Relaxed structures from a DFT study of interstitial Zn at the Ga core of the Lomer edge dislocation in GaAs (F-43m)

They can include metastable forms and reference structures, such as a clean host or a free molecule. Learned potentials proposed many of the starting structures, and made any amorphous part.

The defect in the dipole's cell (As280Ga280Zn, charge +2), relaxed in r2SCAN:
561
Lattice="19.9079 -20.1493 -2.0116 19.9108 20.1493 1.9971 0 0 16.0337" pbc="T T T"
Ga 19.951 -18.003 -0.026
As 18.078 -16.51 -0.006
As 22.044 -16.539 -0.007
Ga 24.44 -12.26 -0.012
Ga 20.443 -12.239 -0.01
Ga 16.545 -12.136 -0.006
Ga 12.634 -11.977 -0.005
As 26.516 -10.869 -0.011
As 18.532 -10.75 -0.006
As 22.455 -10.804 -0.01
As 10.617 -10.673 -0.005
As 14.638 -10.673 -0.005
Ga 8.633 -6.683 -0.006
Ga 12.594 -6.669 -0.003
Ga 16.498 -6.562 -0.006
Ga 20.367 -6.472 -0.008
Ga 24.375 -6.461 -0.01
Ga 28.462 -6.371 -0.012
Ga 32.567 -6.377 -0.014
As 10.605 -5.356 -0.004
As 6.721 -5.233 -0.011
As 14.501 -5.223 -0.005
As 18.353 -5.036 -0.007
As 22.316 -5.024 -0.009
As 26.353 -4.97 -0.011
As 34.68 -4.981 -0.016
As 30.517 -4.852 -0.013
Ga 9.415 -1.22 -0.017
Ga 11.847 -1.237 -0.002
Ga 5.584 -0.776 -0.024
Ga 15.691 -0.825 -0.009
Ga 1.513 -0.747 -0.02
Ga 19.698 -0.744 -0.008
Ga 23.731 -0.698 -0.009
Ga 37.303 -0.707 -0.017
Ga 27.82 -0.619 -0.011
Ga 33.22 -0.622 -0.013
As 5.032 -2.319 1.889
Ga 4.04 2.135 1.91
Ga 8.444 2.054 1.927
As 19.504 -19.383 1.997
Ga 18.296 -15.09 1.996
Ga 22.274 -15.11 1.995
As 20.332 -13.665 1.996
As 24.359 -13.718 1.994
As 16.48 -13.516 1.998
Ga 18.53 -9.356 1.998
Ga 22.455 -9.357 1.995
Ga 26.499 -9.378 1.994
Ga 30.521 -9.39 1.992
Ga 10.617 -9.334 2
Ga 14.624 -9.327 1.999
As 8.604 -8.021 1.999
As 12.619 -8.01 2.001
As 16.576 -7.931 1.998
As 20.469 -7.896 1.996
As 24.462 -7.921 1.994
As 28.509 -7.867 1.993
Ga 10.588 -4.022 1.997
Ga 6.839 -3.901 2.008
Ga 14.385 -3.866 2
Ga 18.159 -3.625 1.997
Ga 22.129 -3.593 1.995
Ga 26.216 -3.516 1.994
Ga 34.797 -3.532 1.99
Ga 30.507 -3.361 1.992
As 8.749 -2.497 1.978
As 12.427 -2.521 1.998
As 16.105 -2.213 1.998
As 20.046 -2.148 1.997
As 24.057 -2.116 1.995
As 36.961 -2.13 1.984
As 28.219 -2.021 1.994
As 32.81 -2.024 1.99
Ga 13.11 1.916 1.988
Ga 17.2 2.097 1.996
Ga 21.201 2.143 1.996
Ga 25.136 2.203 1.996
Ga 35.921 2.206 1.988
Ga 28.797 2.683 1.993
Ga 32.262 2.682 1.992
As 10.743 3.216 1.956
As 6.321 3.472 2.014
As 15.023 3.48 1.997
As 19.111 3.584 1.997
As 23.076 3.634 1.997
As 26.774 3.931 1.994
As 34.285 3.935 1.991
As 30.531 4.279 1.993
Ga 8.609 7.746 1.996
Ga 12.645 7.742 1.994
Ga 16.713 7.864 1.995
Ga 20.705 7.892 1.995
Ga 24.601 8.001 1.994
Ga 28.516 8.167 1.993
As 10.624 9.258 1.997
As 14.638 9.274 1.996
As 18.69 9.33 1.994
As 22.612 9.388 1.992
As 26.506 9.465 1.993
Ga 20.743 13.633 1.982
Ga 24.645 13.562 1.988
Ga 16.739 13.663 1.992
As 18.8 15.093 1.978
As 22.759 15.058 1.953
As 21.037 17.925 3.94
Ga 19.95 -18.003 4.019
As 18.077 -16.51 3.999
As 22.043 -16.538 3.998
Ga 24.44 -12.26 4.001
Ga 20.443 -12.239 4.002
Ga 16.545 -12.137 4.002
Ga 12.633 -11.977 4.003
As 26.516 -10.869 3.999
As 18.532 -10.75 4.001
As 22.455 -10.805 3.999
As 10.616 -10.674 4.004
As 14.638 -10.674 4.002
Ga 8.636 -6.689 4.005
Ga 12.589 -6.666 4.003
Ga 16.496 -6.563 4.002
Ga 20.366 -6.472 4
Ga 24.374 -6.461 3.999
Ga 28.46 -6.371 3.998
Ga 32.564 -6.379 3.997
As 10.599 -5.351 4.004
As 6.711 -5.25 4.005
As 14.499 -5.224 4.003
As 18.352 -5.036 4.001
As 22.315 -5.024 4
As 26.352 -4.97 3.998
As 34.676 -4.982 3.996
As 30.515 -4.852 3.997
Ga 9.394 -1.319 4.005
Ga 11.845 -1.252 4.005
Ga 4.94 -1.237 4.007
Ga 1.227 -0.959 4.007
Ga 15.68 -0.823 4.002
Ga 19.694 -0.744 4.001
Ga 23.729 -0.698 3.999
Ga 37.263 -0.721 3.994
Ga 27.818 -0.619 3.998
Ga 33.208 -0.626 3.996
As 13.474 0.534 4.003
As 17.556 0.694 4.001
As 21.588 0.743 4
As 3.56 0.755 4.008
As 8.187 0.793 4.006
As 25.625 0.816 4
As 35.406 0.824 3.994
As 29.282 1.346 3.998
As 31.766 1.348 3.997
Zn 5.937 1.477 4.012
Ga 10.669 4.691 4.004
Ga 14.851 4.918 4.002
Ga 6.436 4.97 4.006
Ga 18.895 5.005 4.001
Ga 22.858 5.049 4
Ga 26.685 5.303 3.998
Ga 34.376 5.308 3.996
Ga 30.531 5.578 3.997
As 8.614 6.244 4.005
As 12.684 6.247 4.003
As 16.808 6.417 4.002
As 20.821 6.474 4
As 24.67 6.627 3.999
As 28.521 6.835 3.998
As 32.54 6.839 3.996
Ga 14.634 10.757 4.002
Ga 18.675 10.766 4
Ga 22.607 10.773 3.997
Ga 26.517 10.805 3.998
As 16.67 12.211 3.999
As 20.659 12.228 3.994
As 24.56 12.201 3.994
As 12.625 12.277 4.003
Ga 22.9 16.411 3.965
Ga 18.938 16.496 3.987
As 19.544 -19.403 6.012
Ga 18.292 -15.091 6.007
Ga 22.261 -15.121 6.019
As 20.328 -13.666 6.005
As 24.351 -13.725 6
As 16.477 -13.516 6.006
Ga 18.53 -9.356 6.006
Ga 22.454 -9.357 6.004
Ga 26.498 -9.379 6.004
Ga 30.521 -9.39 6.005
Ga 10.617 -9.334 6.009
Ga 14.624 -9.328 6.006
As 8.604 -8.021 6.012
As 12.619 -8.01 6.006
As 16.576 -7.931 6.006
As 20.469 -7.896 6.004
As 24.462 -7.921 6.003
As 28.509 -7.867 6.003
Ga 10.588 -4.022 6.012
Ga 6.839 -3.901 6.003
Ga 14.385 -3.866 6.007
Ga 18.159 -3.625 6.005
Ga 22.128 -3.594 6.004
Ga 26.216 -3.516 6.002
Ga 34.797 -3.531 6.002
Ga 30.507 -3.36 6.002
As 8.749 -2.497 6.03
As 12.427 -2.522 6.012
As 16.105 -2.213 6.006
As 20.046 -2.148 6.005
As 24.057 -2.116 6.004
As 36.962 -2.13 6.004
As 28.219 -2.021 6.002
As 32.81 -2.024 6.002
Ga 13.111 1.916 6.018
Ga 17.201 2.098 6.006
Ga 21.201 2.143 6.004
Ga 25.135 2.204 6.004
Ga 35.921 2.206 6.001
Ga 28.796 2.683 6.002
Ga 32.262 2.682 6.001
As 6.322 3.471 5.997
As 15.024 3.481 6.009
As 19.111 3.585 6.006
As 23.076 3.635 6.005
As 26.774 3.932 6.002
As 34.285 3.935 6
As 30.53 4.279 6.001
Ga 8.609 7.746 6.014
Ga 12.645 7.743 6.013
Ga 16.712 7.864 6.008
Ga 20.704 7.892 6.005
Ga 24.599 8 6.003
Ga 28.515 8.167 6.002
As 10.623 9.258 6.011
As 14.637 9.275 6.009
As 18.689 9.33 6.007
As 22.611 9.388 6.004
As 26.505 9.465 6.003
Ga 20.738 13.631 6.005
Ga 24.63 13.552 6.003
Ga 16.734 13.66 6.007
As 18.795 15.092 6.006
As 22.754 15.062 6.004
As 5.032 -2.32 6.125
Ga 4.038 2.135 6.106
Ga 8.445 2.054 6.085
As 10.744 3.217 6.053
Ga 19.948 -17.995 8.016
As 22.045 -16.558 8.011
As 18.072 -16.508 8.009
Ga 24.436 -12.268 8.011
Ga 20.44 -12.24 8.01
Ga 16.544 -12.137 8.01
Ga 12.633 -11.977 8.012
As 26.512 -10.871 8.008
As 22.454 -10.807 8.006
As 10.616 -10.673 8.014
As 14.637 -10.673 8.01
As 18.53 -10.75 8.01
Ga 8.633 -6.683 8.017
Ga 12.594 -6.669 8.009
Ga 16.497 -6.563 8.01
Ga 20.367 -6.473 8.008
Ga 24.374 -6.461 8.007
Ga 28.461 -6.37 8.007
Ga 32.567 -6.376 8.007
As 10.606 -5.356 8.013
As 6.721 -5.233 8.021
As 14.501 -5.223 8.012
As 18.354 -5.036 8.009
As 22.316 -5.024 8.008
As 26.353 -4.97 8.006
As 34.68 -4.98 8.008
As 30.517 -4.851 8.006
Ga 9.415 -1.22 8.025
Ga 11.847 -1.237 8.011
Ga 5.584 -0.776 8.037
Ga 15.691 -0.825 8.013
Ga 1.513 -0.747 8.035
Ga 19.698 -0.744 8.01
Ga 23.731 -0.698 8.008
Ga 37.303 -0.706 8.006
Ga 27.82 -0.619 8.007
Ga 33.22 -0.622 8.005
As 13.494 0.529 8.017
As 7.796 0.576 7.993
As 3.675 0.687 8.046
As 17.562 0.695 8.01
As 21.591 0.744 8.009
As 25.626 0.816 8.008
As 35.424 0.82 8.004
As 29.284 1.344 8.006
As 31.77 1.347 8.005
Ga 14.847 4.917 8.018
Ga 18.892 5.005 8.011
Ga 22.857 5.049 8.009
Ga 26.684 5.303 8.007
Ga 34.374 5.308 8.005
Ga 30.53 5.578 8.006
As 8.598 6.232 8.015
As 12.685 6.255 8.028
As 16.805 6.415 8.013
As 20.819 6.473 8.01
As 24.669 6.627 8.008
As 28.519 6.835 8.007
As 32.538 6.839 8.005
Ga 14.634 10.758 8.015
Ga 18.675 10.766 8.014
Ga 22.607 10.773 8.011
Ga 26.517 10.805 8.008
As 16.67 12.212 8.015
As 20.659 12.228 8.016
As 24.56 12.201 8.013
As 12.625 12.278 8.014
Ga 22.9 16.412 8.044
Ga 18.939 16.497 8.025
Ga 10.671 4.704 8.056
Ga 6.415 4.945 8.054
As 21.037 17.925 8.069
As 19.555 -19.403 10.014
Ga 18.29 -15.089 10.013
Ga 22.26 -15.125 10.012
As 20.327 -13.666 10.013
As 24.35 -13.727 10.011
As 16.475 -13.514 10.015
Ga 18.53 -9.356 10.014
Ga 22.455 -9.36 10.011
Ga 26.497 -9.379 10.011
Ga 30.519 -9.39 10.01
Ga 10.619 -9.332 10.018
Ga 14.625 -9.328 10.014
As 8.606 -8.02 10.021
As 12.621 -8.01 10.015
As 16.577 -7.93 10.015
As 20.47 -7.897 10.012
As 24.461 -7.922 10.011
As 28.508 -7.867 10.01
Ga 10.617 -4.023 10.017
Ga 6.856 -3.862 10.019
Ga 14.393 -3.863 10.016
Ga 18.166 -3.626 10.014
Ga 22.132 -3.594 10.012
Ga 26.219 -3.516 10.011
Ga 34.817 -3.522 10.009
Ga 30.514 -3.358 10.01
As 8.793 -2.499 10.018
As 12.444 -2.511 10.017
As 5.136 -2.204 10.017
As 16.116 -2.215 10.015
As 20.051 -2.148 10.013
As 24.06 -2.116 10.012
As 36.986 -2.121 10.01
As 28.222 -2.021 10.011
As 32.821 -2.023 10.009
Ga 8.216 1.932 10.023
Ga 13.067 1.914 10.018
Ga 4.061 2.121 10.04
Ga 17.189 2.096 10.014
Ga 21.197 2.143 10.013
Ga 25.134 2.204 10.012
Ga 35.921 2.208 10.008
Ga 28.796 2.682 10.01
Ga 32.261 2.683 10.01
As 10.634 3.129 10.02
As 6.254 3.471 10.027
As 15.002 3.471 10.017
As 19.103 3.583 10.014
As 23.073 3.634 10.013
As 26.773 3.931 10.01
As 34.283 3.935 10.009
As 30.529 4.279 10.009
Ga 8.601 7.74 10.024
Ga 12.646 7.745 10.03
Ga 16.711 7.864 10.019
Ga 20.704 7.892 10.015
Ga 24.6 8.001 10.013
Ga 28.515 8.167 10.011
As 10.619 9.254 10.019
As 14.638 9.277 10.023
As 18.689 9.33 10.019
As 22.612 9.387 10.016
As 26.505 9.465 10.013
Ga 20.743 13.634 10.029
Ga 24.645 13.562 10.019
Ga 16.74 13.665 10.022
As 18.801 15.094 10.033
As 22.76 15.058 10.056
Ga 19.948 -17.994 12.011
As 22.045 -16.557 12.014
As 18.072 -16.508 12.017
Ga 24.436 -12.267 12.012
Ga 20.44 -12.24 12.016
Ga 16.544 -12.136 12.019
Ga 12.634 -11.977 12.02
As 26.512 -10.871 12.014
As 22.454 -10.807 12.017
As 10.617 -10.674 12.021
As 14.637 -10.673 12.02
As 18.531 -10.75 12.019
Ga 8.638 -6.675 12.022
Ga 12.598 -6.67 12.02
Ga 16.499 -6.562 12.019
Ga 20.37 -6.473 12.016
Ga 24.376 -6.461 12.015
Ga 28.464 -6.37 12.014
Ga 32.574 -6.374 12.013
As 10.614 -5.354 12.021
As 6.73 -5.221 12.022
As 14.504 -5.222 12.02
As 18.357 -5.037 12.018
As 22.318 -5.024 12.016
As 26.355 -4.97 12.015
As 34.689 -4.976 12.012
As 30.521 -4.85 12.014
Ga 9.412 -1.227 12.021
Ga 11.845 -1.235 12.021
Ga 5.575 -0.807 12.024
Ga 15.689 -0.823 12.018
Ga 1.54 -0.736 12.024
Ga 19.698 -0.744 12.018
Ga 23.731 -0.698 12.016
Ga 37.316 -0.698 12.011
Ga 27.82 -0.619 12.015
Ga 33.226 -0.62 12.013
As 7.768 0.545 12.023
As 13.49 0.532 12.02
As 3.686 0.695 12.025
As 17.561 0.695 12.018
As 21.59 0.744 12.017
As 25.626 0.816 12.017
As 35.428 0.819 12.011
As 29.285 1.344 12.014
As 31.77 1.346 12.013
Ga 10.628 4.653 12.021
Ga 6.412 4.935 12.023
Ga 14.835 4.914 12.019
Ga 18.888 5.004 12.018
Ga 22.855 5.047 12.017
Ga 26.684 5.302 12.015
Ga 34.373 5.308 12.013
Ga 30.53 5.577 12.014
As 8.588 6.228 12.022
As 12.659 6.226 12.021
As 16.798 6.409 12.019
As 20.817 6.47 12.018
As 24.668 6.625 12.015
As 28.52 6.834 12.014
As 32.538 6.839 12.013
Ga 14.64 10.765 12.023
Ga 18.68 10.769 12.025
Ga 22.613 10.777 12.02
Ga 26.52 10.806 12.019
As 16.676 12.216 12.026
As 20.665 12.23 12.032
As 24.567 12.204 12.023
As 12.626 12.278 12.022
Ga 18.998 16.545 12.022
Ga 22.987 16.526 12.02
As 21.092 17.993 12.026
As 19.544 -19.403 14.015
Ga 18.292 -15.09 14.02
Ga 22.261 -15.121 14.006
As 20.328 -13.666 14.021
As 24.351 -13.725 14.023
As 16.477 -13.515 14.024
Ga 18.53 -9.356 14.023
Ga 22.455 -9.357 14.019
Ga 26.499 -9.378 14.017
Ga 30.522 -9.389 14.014
Ga 10.619 -9.332 14.025
Ga 14.625 -9.327 14.024
As 8.606 -8.019 14.023
As 12.621 -8.01 14.026
As 16.577 -7.93 14.024
As 20.47 -7.896 14.022
As 24.463 -7.921 14.019
As 28.51 -7.867 14.017
Ga 10.617 -4.023 14.026
Ga 6.856 -3.862 14.025
Ga 14.393 -3.863 14.025
Ga 18.166 -3.626 14.021
Ga 22.132 -3.594 14.02
Ga 26.219 -3.516 14.019
Ga 34.816 -3.523 14.016
Ga 30.514 -3.358 14.017
As 8.793 -2.499 14.024
As 12.444 -2.511 14.026
As 5.136 -2.204 14.03
As 16.116 -2.215 14.022
As 20.051 -2.148 14.022
As 24.06 -2.116 14.02
As 36.986 -2.121 14.013
As 28.222 -2.021 14.019
As 32.821 -2.023 14.016
Ga 8.215 1.932 14.022
Ga 13.067 1.914 14.021
Ga 4.061 2.122 14.009
Ga 17.189 2.096 14.021
Ga 21.197 2.143 14.021
Ga 25.134 2.203 14.021
Ga 35.921 2.208 14.014
Ga 28.796 2.682 14.018
Ga 32.261 2.683 14.017
As 10.634 3.129 14.023
As 6.254 3.471 14.019
As 15.002 3.471 14.022
As 19.103 3.582 14.022
As 23.073 3.633 14.021
As 26.773 3.931 14.019
As 34.283 3.935 14.017
As 30.529 4.279 14.018
Ga 8.6 7.74 14.02
Ga 12.645 7.744 14.012
Ga 16.709 7.86 14.021
Ga 20.705 7.89 14.021
Ga 24.601 7.998 14.02
Ga 28.517 8.165 14.019
As 10.619 9.254 14.024
As 14.637 9.275 14.019
As 18.687 9.323 14.022
As 22.613 9.384 14.02
As 26.508 9.461 14.02
Ga 24.65 13.581 14.02
Ga 16.757 13.678 14.024
Ga 20.774 13.67 14.022
As 18.822 15.116 14.023
As 22.795 15.113 14.021
As 13.494 0.529 16.022
As 3.675 0.687 16.003
As 17.562 0.694 16.025
As 21.591 0.744 16.025
As 25.626 0.816 16.025
As 35.424 0.82 16.018
As 29.285 1.344 16.023
As 31.77 1.347 16.021
Ga 10.671 4.703 15.986
Ga 6.414 4.945 15.993
Ga 14.846 4.915 16.021
Ga 18.892 5.004 16.025
Ga 22.857 5.047 16.026
Ga 26.685 5.302 16.023
Ga 34.374 5.308 16.02
Ga 30.531 5.577 16.022
As 8.598 6.232 16.029
As 12.684 6.253 16.013
As 16.804 6.413 16.026
As 20.82 6.471 16.026
As 24.67 6.625 16.024
As 28.521 6.834 16.024
As 32.539 6.839 16.021
Ga 14.636 10.758 16.023
Ga 18.679 10.768 16.02
Ga 22.613 10.777 16.021
Ga 26.52 10.806 16.021
As 16.673 12.212 16.021
As 20.664 12.229 16.011
As 24.566 12.204 16.016
As 12.627 12.278 16.026
Ga 18.998 16.545 16.024
Ga 22.986 16.526 16.023
As 21.092 17.993 16.017
As 7.796 0.576 16.053
